Task: estimate the r2SCAN meta-GGA result for interstitial oxygen near the 4H-SiC(0001)/Al2O3 interface (0.4 Å into the amorphous Al2O3 from interface 2, the C face, (000-1), of 4H-SiC against Al2O3, bonded to 1 C + 2 Si at charge +2, bonded to 1 Al + 1 C at charge -2, Fermi level at the VBM of 4H-SiC, against O2 molecules) (remark: one site in one model; not checked against measurements).
Answer: formation energy for a defect charge of +1 -1.46 eV and formation energy for a defect charge of 0 -2.14 eV

Task: estimate the harmonic transition-state theory on optB88-vdW//rev-vdW-DF2 result for the reaction SiH2C(CH3)(NCH3)2* → Me-amd* + SiH2* on Ni/Si-terminated NiSi(010) (axes b < a < c) (Me-amd: N,N'-dimethylacetamidinate) (remark: the same calculation in rev-vdW-DF2 missed its lab check on barriers).
Answer: lg(k_fwd/s⁻¹) at 200 °C 9.6, lg(k_fwd/s⁻¹) at 300 °C 10.2, lg(k_fwd/s⁻¹) at 400 °C 10.7 and log10 of the site-normalized backward rate constant in s⁻¹ at unit coverages, 300 °C 1.8

Task: estimate the HISS result for the hydrogen–oxygen complex (H_i–O_i) in cubic indium(III) oxide (spin-polarized, total moment 1 μB at charge state +2 and 0 μB at charge state +1, not the lowest-energy structure but a metastable one at charge state +2) (remark: the pair isn't bound at some charges; the host also self-traps holes; such barriers missed their lab check, and real ones can be far lower).
Answer: ΔEb for hole capture, q = +1 (classical, from potential energy curves along the configuration coordinate) 0.14 eV

Q: What does RPBE give for C on Ge's site next to In on Ge's site in diamond-cubic Ge (Fd-3m) (at the measured lattice, charge -1, C3v symmetry, local vibrational mode: the highest of 2, 2-fold degenerate)?
A: The ω_harm (64-site cell, 1 k-point) is 532 cm⁻¹.

Q: What does RPBE on r2SCAN geometries give for an Re atom occupying an Zr site in amorphous Ru50Zr50 (site average) (remark: not checked against measurements; a learned potential made the glass; only 1 site gave a value)?
A: The E_f of the substitutional defect relative to bulk Re and bulk Zr is 1.91 eV.

Q: What does r2SCAN meta-GGA give for an O atom (bonded to 3 In at 2.05 to 2.11 Å) in amorphous In-Ga-Zn oxide (In:Ga:Zn = 3:2:1) (defect-free, quenched sample 4) (remark: such values missed their lab check; a learned potential made the glass)?
A: The C_Q(¹⁷O) is 2.15 MHz and the EFG asymmetry parameter η is 0.77.

Q: What does PBEsol on r2SCAN geometries give for vacancy-mediated palladium diffusion in cobalt disilicide (Fm-3m, no. 225) (initial configuration Pd on Si site plus V(Si), ground-state pair has Pd shifted to the Co site) (remark: not checked against measurements; a structure wasn't relaxed in its final electronic state; the host rearranges differently round the pair and the lone vacancy)?
A: The impurity–vacancy binding energy (positive if attractive) is 0.87 eV.

Task: estimate the DD-r2SCAN result for the barium–vacancy complex (Ba_Hf–V_O) in monoclinic hafnia (P21/c, no. 14) (O site, CN = 3 (Hf), d_avg = 2.08 Å, M = 0 μB (q = +2), 1 μB (q = +1)) (remark: one charge is never the lowest (negative U); such values missed their lab check).
Answer: reorganisation energy λ for q = +1, starting at the q = +2 equilibrium geometry 4.55 eV

Q: What does HSE06 hybrid DFT give for the carbon–hafnium complex (C_O–Hf_Al) in alpha-aluminum oxide (charge 0, spin 1/2, about C1 symmetry, nucleus: Hf with 5 O at 1.99 to 2.15 Å and 1 C at 2.05 Å, part of the defect, 2.05 Å from the atom with the most spin)?
A: The spin-up minus spin-down electron count in the atom's Voronoi cell is 0.070 electrons, the net s-electron spin within the atom's projector augmented-wave sphere is 0.005 electrons, the p-projected spin magnetization within the atom's PAW sphere is 0.011 electrons and the d contribution to the site's PAW-sphere spin magnetisation is 0.054 electrons.

Q: What does HSE06 + transition-state theory with a kT/h prefactor give for a Si dangling bond (backed by two Si and one O) near the interface of HfO2/SiO2 on Si(001) (model 2) (0.5 Å into the Si from interface 1, the upper (001) face of Si against SiO2, total charge 0, reaction: Si• + HF → Si-F + H) (remark: one path at one site in one model; the released atom ends up bonded, not free; an end point may not be fully relaxed; not checked against measurements)?
A: The log10(k_reverse [s⁻¹]) at 125 °C, incl. ZPE is -24.2 and the log10(k_reverse [s⁻¹]) at 400 °C, incl. ZPE is -8.8.

Task: estimate the CCSD(T)//ωB97X-D3(BJ) result for the H-loss channel forming SbH(NiPr2)⁻ in DEA to gaseous SbH2(NiPr2) (remark: not checked against measurements).
Answer: thermodynamic energy threshold E_thr at 0 K 1.43 eV

Q: What does HSE06 hybrid DFT give for the fluorine–titanium complex (F_O–Ti_Hf) in zircon-type hafnium orthosilicate (charge 0, spin 1/2, about Cs symmetry, nucleus: Si with 4 O at 1.63 to 1.64 Å, 3.58 Å from the atom with the most spin) (remark: the isotropic part lacks core polarization)?
A: The isotropic ²⁹Si hyperfine parameter A_iso is -2.58 MHz and the ²⁹Si anisotropic HFCC A_aniso (A∥ = A_iso + 2A_aniso) is -0.46 MHz.

Q: What does HSE06 on r2SCAN geometries give for an O atom (bonded to 2 In and 2 Zn at 1.89 to 2.33 Å) in amorphous In-Ga-Zn oxide (In:Ga:Zn = 2:1:1) (defect-free, quenched sample 8) (remark: such values missed their lab check; a learned potential made the glass)?
A: The C_Q(¹⁷O) is 3.71 MHz.

Task: estimate the r2SCAN meta-GGA result for the nitrogen–tin complex (N_O–Sn_Zn) in zinc(II) oxide (lowest-energy configuration for each charge state) (remark: not checked against measurements).
Answer: lowest eigenvalue of the elastic dipole tensor in charge state +1, with the Fermi level at the VBM (positive for lattice expansion) 8.3 eV, middle eigenvalue of the elastic dipole tensor, charge state +1, EF at the valence band maximum (positive for lattice expansion) 9.6 eV and largest principal elastic dipole component, q = +1, Fermi level referenced to and set at the VBM (positive sign for lattice dilation) 9.9 eV

Task: estimate the rev-vdW-DF2 result for CH3N(CH2)CH2 on the Al/Cu-terminated (101) facet of the θ phase of CuAl2.
Answer: net atoms-in-molecules (AIM) charge of the adsorbate -1.19 e, adsorption-induced work function change at a coverage of one adsorbate per 1.41 nm² -0.46 eV and highest harmonic wavenumber of the adsorbate 3023 cm⁻¹

Q: What does RPBE give for a single Cu adatom at a B step (with a triangular microfacet) of Ni(111) (remark: the same calculation in r2SCAN+rVV10 missed its lab check on metal adatoms)?
A: The adsorption energy at the step foot, relative to the free atom (negative = bound) is -2.996 eV.

Task: estimate the RPBE result for Al diffusing along the (20-21)[1-210] STGB of hcp Ru (remark: the same calculation in r2SCAN missed its lab check).
Answer: migration energy of the Al–vacancy pair on Ru sites along [1-210] 1.11 eV and migration energy of the Al–vacancy pair on Ru sites along [10-1-4] 2.46 eV

Task: estimate the G0W0@ωB97X-D3(BJ)//ωB97X-D3(BJ) result for gaseous InMe2(dmae) (name: (2-dimethylaminoethoxo)dimethylindium) (remark: not checked against measurements).
Answer: negative of the energy of occupied level 8 relative to vacuum, counted from the highest, degenerate levels grouped 13.4 eV, negative of the energy of occupied level 9 relative to vacuum, counted from the highest, degenerate levels grouped 13.8 eV, negative of the energy of occupied level 10 relative to vacuum, counted from the highest, degenerate levels grouped 14.0 eV, negative of the energy of occupied level 11 relative to vacuum, counted from the highest, degenerate levels grouped 14.7 eV, negative of the energy of occupied level 12 relative to vacuum, counted from the highest, degenerate levels grouped 15.1 eV and negative of the energy of occupied level 13 relative to vacuum, counted from the highest, degenerate levels grouped 16.3 eV

Task: estimate the RPBE//rev-vdW-DF2 result for adsorbed CHNH → adsorbed HCN + adsorbed H on η2-CuAl(001) with Al/Cu termination, lattice axes labelled so that b < c < a.
Answer: energy barrier for the surface reaction from the adsorbed initial state 1.78 eV

Task: estimate the rev-vdW-DF2 result for Co on Zr's site in free-standing monolayer 1T-ZrS2.
Answer: thermodynamically stable charge state with the Fermi level at mid-gap -1 e

Q: What does CCSD(T)//ωB97X-D3(BJ) give for gas-phase HF activation by Pt(CH3)2 through oxidative addition to yield PtH(CH3)2F (remark: the same calculation in ωB97M-V missed its lab check on activation energies; its basis overbinds saddles with such heavy atoms, so the barrier is probably too low)?
A: The enthalpy barrier at 298 K with respect to the free reactants on the singlet potential energy surface is 53.8 kJ mol⁻¹.

Q: What does ωB97M-V/C-PCM//B3LYP-D4 with no outer waters give for the aqueous equilibrium [Ge(OH)6]²⁻ + C4H6O5 ⇌ [Ge(C4H3O5)(OH)3]²⁻ + 3 H2O (ligand, in any protonation state: L-malate) (remark: not checked against measurements, and ωB97M-V/SMD's mean absolute error on binding constants is 9.3 log units)?
A: The log10 equilibrium constant (25 °C) is 29.8.

Task: estimate the RPBE//r2SCAN+rVV10 result for the reaction Sn(SCH3)4* → Sn vacancy + Sn(SCH3)4(g) at a top Sn atom (originally bonded to 5 O and 1 F) on fluorinated rutile SnO2(110) (9.3 F/nm²) (1.29 nm² surface cell) (remark: not checked against measurements; a state may be metastable; sensitive to the slab's thickness).
Answer: desorption energy (E_des) of the etch product -0.26 eV

Task: estimate the RPBE//rev-vdW-DF2 result for the loss of one H atom from adsorbed Ir(CH2CHCH2)3 to the Ir(111) surface, leaving Ir(CH2CHCH2)2(CH2CCH2)* and H*, at a CH3C precoverage of 5.0 per nm² (surface cell area 1.61 nm²) (remark: the barrier may be too low, as DFT didn't follow the whole path).
Answer: reverse activation energy relative to the separately adsorbed products 0.68 eV